DFT-r2SCAN gives a free-standing 0.46 nm diameter [100] nanowire of NiAl (Pm-3m) (4 atoms per repeat, as Al2Ni2) (remark: this method missed its lab check on elements' work functions; the relaxation wasn't fully converged; magnetic here, unlike the bulk, perhaps spuriously) a work function of 4.12 eV.
DFT-r2SCAN gives an unsupported (111) film with a thickness of 1.23 nm, made of CoSi<sub>2</sub> (Fm-3m, no. 225) (12 atomic layers thick, terminated on each side by Si 0.77 Å above the next Co plane before relaxation, ordered top-side H adsorption at 8.2×10¹⁴ atoms/cm²) (remark: this method missed its lab check on elements' work functions) a work function (mean of the top and bottom faces) of 4.70 eV.
rev-vdW-DF2 predicts that an adlayer of atomic B on Ru(10-15) (1.35 nm² cell) (remark: the surface itself rearranges) has a work function (5.9 per nm²) of 5.07 eV, a mean Bader charge per adsorbate (5.9 per nm²) of -0.10 e, a work function (8.9 per nm²) of 5.22 eV, a mean Bader charge per adsorbate (8.9 per nm²) of -0.11 e, a work function (11.8 per nm²) of 5.26 eV and a mean Bader charge per adsorbate (11.8 per nm²) of -0.10 e.
RPBE on rescaled r2SCAN geometries gives an unsupported (111) film with a thickness of 1.24 nm, made of Cu (Fm-3m, no. 225) (slab of 6 atomic layers, ordered N adlayer (9 atoms/nm²) on the top surface) (remark: this method missed its lab check on elements' work functions) a work function (mean of the top and bottom faces) of 5.49 eV.
r2SCAN+rVV10 predicts that initially bare TiN(100) with 5.6 × 10¹⁴ N cm⁻² replaced by O (0.71 nm^2 surface supercell) has a work function of 2.44 eV and a change in work function from the unmodified surface of -0.36 eV.
RPBE//r2SCAN+rVV10 gives Al(110) + 8.9 H/nm² (adsorbed on the bare surface) (0.90 nm^2 surface supercell) (remark: a rebuilt layer, which a real surface needn't reach; r2SCAN+rVV10 missed its lab check on level shifts) a work function of 4.58 eV and a change in work function from the unmodified surface of 0.55 eV.
r2SCAN+rVV10 gives a full inhibitor layer of methoxytrimethylsilane (bound by SiMe3(OMe) → SiC4H11O* + ½ H2) on W(110) (clean surface) (in-plane cell area 1.48 nm², areal density of 2.7 molecules/nm²) (remark: a molecule has in effect broken) a work function of 2.69 eV.
RPBE on rescaled r2SCAN geometries predicts that a freestanding nanowire (growth direction [0001], diameter 0.61 nm) of WC (P-6m2, no. 187) (8 atoms per unit cell, composition W<sub>4</sub>C<sub>4</sub>) (remark: this method missed its lab check on elements' work functions; partly reconstructed from the ideal cut) has a work function of 4.59 eV.
r2SCAN+rVV10 predicts that pseudomorphic Ta on bare θ-TaN(0001), ending in Ta (2-monolayer film) (remark: the slab's magnetism may be an artefact) has a work function of 5.08 eV, a shortest distance from the first layer to substrate Ta of 2.85 Å, a Bader charge per atom of the first layer of 0.13 e, a magnitude of the top layer's Hirshfeld spin moment per atom of 0.07 μB and a top layer's d-band centre relative to the Fermi level of 1.23 eV.
rev-vdW-DF2 gives one Mn atom on suspended single-layer 1H-NbS<sub>2</sub> with two vertically aligned S vacancies, one per face (adsorption site, 46-atom periodic sheet) a work function (on the atom's side) of 5.76 eV.
RPBE on rescaled r2SCAN geometries gives an unsupported (110) film with a thickness of 1.16 nm, made of Ag (Fm-3m, no. 225) (8 ML thick) (remark: this method missed its lab check on elements' work functions) a work function of 4.01 eV.
RPBE on rescaled r2SCAN geometries predicts that a free-standing 0.55 nm diameter [110] nanowire of RuSi (Pm-3m) (8 atoms per repeat, as Ru4Si4) (remark: this method missed its lab check on elements' work functions) has a work function of 4.28 eV.
rev-vdW-DF2 gives the CH<sub>3</sub>C(ads) layer on ZrSi<sub>2</sub>(021) (Si-term., c < a < b) (cell cross-section 0.92 nm^2) a work function (4.4 per nm²) of 4.03 eV, a mean Bader charge per adsorbate (4.4 per nm²) of -1.65 e, a work function (5.5 per nm²) of 4.03 eV, a mean Bader charge per adsorbate (5.5 per nm²) of -1.63 e, a work function (6.6 per nm²) of 3.91 eV and a mean Bader charge per adsorbate (6.6 per nm²) of -1.60 e.
rev-vdW-DF2 predicts that adsorbed CH<sub>3</sub>C on the (111) surface of iridium (cell cross-section 1.03 nm^2) has a work function (4.8 per nm²) of 4.08 eV, a mean Bader charge per adsorbate (4.8 per nm²) of -0.25 e, a work function (5.8 per nm²) of 3.91 eV, a mean Bader charge per adsorbate (5.8 per nm²) of -0.26 e, a work function (6.8 per nm²) of 3.74 eV and a mean Bader charge per adsorbate (6.8 per nm²) of -0.26 e.
RPBE on rescaled r2SCAN geometries gives an unsupported (111) film with a thickness of 0.62 nm, made of NiSi<sub>2</sub> (Fm-3m, no. 225) (6 atomic layers thick, terminated on each side by Si 0.78 Å above the next Ni plane before relaxation, ordered top-side O adsorption at 8×10¹⁴ atoms/cm²) (remark: this method missed its lab check on elements' work functions) a work function (mean of the top and bottom faces) of 5.30 eV.
RPBE on rescaled r2SCAN geometries gives a free-standing 1.33 nm diameter [111] nanowire of RhAl (Pm-3m) (54 atoms per repeat, as Al27Rh27) (remark: this method missed its lab check on elements' work functions) a work function of 4.48 eV.
rev-vdW-DF2 gives N adlayer on IrSi(011) with Si termination, indexed with b < a < c (cell cross-section 1.57 nm^2) (remark: the surface itself rearranges) a work function (7.6 per nm²) of 5.57 eV and a mean Bader charge per adsorbate (7.6 per nm²) of -1.70 e.
DFT-r2SCAN predicts that an unsupported (110) film with a thickness of 1.36 nm, made of MoSi<sub>2</sub> (I4/mmm, no. 139) (6 ML thick) (remark: this method missed its lab check on elements' work functions) has a work function of 4.08 eV.
rev-vdW-DF2 predicts that an adlayer of Cp on N-terminated ε-TaN(10-11) (1.96 nm² cell) has a work function (3.6 per nm²) of 3.06 eV and a mean Bader charge per adsorbate (3.6 per nm²) of -0.54 e.
r2SCAN+rVV10 predicts that coherently strained Pt on TiN(111) with a full O monolayer where the next N layer would sit (1 ML) (remark: an idealized termination) has a work function of 5.54 eV, a shortest distance from the first layer to substrate O of 2.19 Å, a Bader charge per atom of the first layer of 0.13 e, a magnitude of the top layer's Hirshfeld spin moment per atom of 0.84 μB and a top layer's d-band centre relative to the Fermi level of -1.84 eV.
r2SCAN+rVV10 gives Mn adatom on free-standing graphene with a divacancy having 4 edge C atoms substituted by O (adsorption site, 70-atom periodic sheet) a work function (on the atom's side) of 3.97 eV.
r2SCAN+rVV10 gives pseudomorphic Pt/Ag(110) (3-monolayer film) (remark: two layers have merged into one denser, buckled layer) a work function of 5.73 eV, a shortest distance from the first layer to substrate Ag of 2.75 Å, a Bader charge per atom of the first layer of -0.20 e, a magnitude of the top layer's Hirshfeld spin moment per atom of 0.00 μB and a top layer's d-band centre relative to the Fermi level of -2.47 eV.
rev-vdW-DF2 predicts that the CH<sub>3</sub> adlayer on the Si/Ti-terminated C54-TiSi<sub>2</sub>(131) surface (a < b < c) (cell cross-section 1.11 nm^2) (remark: the surface itself rearranges; at best metastable in rev-vdW-DF2; a forced packing, past saturation) has a work function (12.7 per nm²) of 4.22 eV and a mean Bader charge per adsorbate (12.7 per nm²) of -0.62 e.
rev-vdW-DF2 predicts that an adlayer of dmap on Ni/Si-terminated NiSi(010) (axes b < a < c) (1.16 nm² cell, dmap: 1-dimethylamino-2-propoxide) has a work function (3.5 per nm²) of 2.71 eV, a mean Bader charge per adsorbate (3.5 per nm²) of -0.83 e, a work function (4.3 per nm²) of 3.13 eV and a mean Bader charge per adsorbate (4.3 per nm²) of -0.81 e.